{"formula": "(101) surface of α-cristobalite SiO2 with 4.9 Q³ silanols/nm²", "case": "band of the O-H stretch of weakly hydrogen-bonded OH bonded to Si (the 3rd highest in wavenumber of 3 such; one mode per cell) at the reacting site after the step Zr-O-H* + HfCl4 → Zr-O-HfCl3* + HCl (earlier: ZrCl4 binds at O-H and loses Cl as HCl, then H2O replaces the grafted group's Cl with OH, releasing HCl (three times)), 1.6 nm² cell", "xc": "DFT (PBEsol)", "remark": "not checked against measurements; the product may have lower forms; rough, from few k-points", "sum of the two in-plane components of the infrared intensity per cell [km/mol]": 280}